Simulation summary

bare, unpassivated (110) RuAl, C atom (bonded to 3 H and C) of intact adsorbed BuSH, coverage = 1.00/nm2 | r2SCAN on r2SCAN+rVV10 geometries (remark: at best metastable, as a reacted form is lower) | net Bader charge of the carbon atom in the ground state: -0.03 e | atoms-in-molecules (AIM) charge on C with the core vacancy present and its charge counted: -1.13 e | core-hole-induced increase in the adsorbate's Bader electron count (overestimates CT): 0.42
Mo(110), with half a layer of O in threefold hollows (2×1), C atom (bonded to 3 H and C; one of 3 alike) of intact adsorbed tBuCOOH, coverage 0.89 per nm² | r2SCAN on r2SCAN+rVV10 geometries (remark: the hole is probably overscreened in this small cell; a charge-transfer final state, so the main line may lie higher) | atoms-in-molecules (AIM) charge on C with the core vacancy present and its charge counted: -1.12 e | core-hole-induced increase in the adsorbate's Bader electron count (overestimates CT): 0.47
hydroxylated monoclinic HfO2(001), with 7.6 bridging OH per nm², C atom (in C6H18HfN3; bonded to 3 H and N; one of 6 alike) of the adsorbed product of the step O-H* + Hf(NMe2)4 → O-Hf(NMe2)3* + HNMe2, coverage 0.95 per nm² | r2SCAN on r2SCAN+rVV10 geometries (remark: the product may have lower forms) | net Bader charge of the carbon atom in the ground state: 0.39 e | atoms-in-molecules (AIM) charge on C with the core vacancy present and its charge counted: -0.75 e | core-hole-induced increase in the adsorbate's Bader electron count (overestimates CT): 0.15 | range of initial-state C 1s core-level shifts among like atoms (max − min): 0.46 eV
Si(100)-(2×1), with one OH and one H on each dimer, and every OH on the same side of the row, C atom (in C7H6O; bonded to H, O and C, and to Si of the surface) of reacted benzaldehyde (inserted into a surface Si-Si bond), coverage 0.85 per nm² | r2SCAN on r2SCAN+rVV10 geometries (remark: other products may be lower) | net Bader charge of the carbon atom in the ground state: -0.11 e | atoms-in-molecules (AIM) charge on C with the core vacancy present and its charge counted: -0.83 e | core-hole-induced increase in the adsorbate's Bader electron count (overestimates CT): 0.34
amorphous SiO2 with 4.1 OH per nm², C atom (in C5H9N2, which has no bond to the surface; bonded to 3 H and N; one of 2 alike) of reacted 1,3-dimethylimidazol-2-ylidene (turned into C5H9N2 (with H from the slab, with no bond to the surface)), coverage 0.69 per nm² | r2SCAN on r2SCAN+rVV10 geometries (remark: one small patch, and a learned potential made the glass; the surface is metastable, as it has a lower form; other products may be lower) | net Bader charge of the carbon atom in the ground state: 0.34 e | atoms-in-molecules (AIM) charge on C with the core vacancy present and its charge counted: -0.72 e | core-hole-induced increase in the adsorbate's Bader electron count (overestimates CT): 0.07 | range of initial-state C 1s core-level shifts among like atoms (max − min): 0.20 eV
hydroxylated m-ZrO2(-111) at a bridging OH coverage of 4.5 nm⁻², C atom (bonded to 3 H and C) of intact adsorbed EtSH, coverage = 0.75/nm2 | r2SCAN on r2SCAN+rVV10 geometries (remark: at best metastable, as a reacted form is lower) | net Bader charge of the carbon atom in the ground state: 0.00 e | atoms-in-molecules (AIM) charge on C with the core vacancy present and its charge counted: -1.09 e | core-hole-induced increase in the adsorbate's Bader electron count (overestimates CT): 0.10
alpha-Al2O3 (R-3c), C on Al's site next to F on O's site, charge 0, atom: C with 3 O at 1.49 to 1.52 Å and 1 Al at 2.11 Å, part of the defect | r²SCAN | net Bader charge on C in the ground state: 0.82 e
clean Ru(0001), C atom (bonded to 3 H and N; one of 4 alike) of intact adsorbed SiMe2(NMe2)2, coverage = 0.99/nm2 | r2SCAN on r2SCAN+rVV10 geometries | net Bader charge of the carbon atom in the ground state: 0.27 e | atoms-in-molecules (AIM) charge on C with the core vacancy present and its charge counted: -0.81 e | core-hole-induced increase in the adsorbate's Bader electron count (overestimates CT): 0.49 | range of initial-state C 1s core-level shifts among like atoms (max − min): 0.08 eV
Si0.5Ge0.5(100), with OH on each dimer's Si and H on its Ge, on alternate sides of the row, C atom (in C5H8O2; bonded to O and 2 C, and to Ge of the surface) of reacted acetylacetone (enol) (inserted into a surface Ge-Si bond), coverage 0.82 per nm² | r2SCAN on r2SCAN+rVV10 geometries (remark: one random arrangement of the alloy; other products may be lower) | net Bader charge of the carbon atom in the ground state: 0.27 e | atoms-in-molecules (AIM) charge on C with the core vacancy present and its charge counted: -0.60 e | core-hole-induced increase in the adsorbate's Bader electron count (overestimates CT): 0.52
bare CoSi2(111), ending in a Si-Co-Si trilayer, C atom (in C2F3O; bonded to 3 F and C) of reacted CF3COOH (split into OH (on Co and Si) and C2F3O (on Co and Si)), coverage 0.91 per nm² | r2SCAN on r2SCAN+rVV10 geometries (remark: other products may be lower) | net Bader charge of the carbon atom in the ground state: 1.87 e | atoms-in-molecules (AIM) charge on C with the core vacancy present and its charge counted: 0.85 e | core-hole-induced increase in the adsorbate's Bader electron count (overestimates CT): 0.72
TiN(111) slab capped by a complete O plane in place of the next N plane, with one O–H bond per three capping O atoms, C atom (in C6H16N, which has no bond to the surface; bonded to 3 H and C; one of 3 alike) of reacted NEt3 (turned into C6H16N (with H from the slab, with no bond to the surface)), coverage = 1.08/nm2 | r2SCAN on r2SCAN+rVV10 geometries (remark: an idealized termination; other products may be lower) | net Bader charge of the carbon atom in the ground state: -0.03 e
4H-SiC, defect pair of phosphorus replacing silicon and a carbon vacancy defect, 4H polytype, charge +1, on the C site with 4 Si at 1.88 to 1.90 Å and the Si site with 4 C at 1.89 to 1.90 Å, atom: C with 1 P at 1.86 Å and 3 Si at 1.88 to 1.90 Å, 1.9 Å from the defect | r²SCAN (remark: the vacancy's electrons may be shared out unevenly) | net Bader charge on C in the ground state: -2.46 e | shift in the QTAIM atomic charge of C from its value in the defect-free crystal: 0.27 e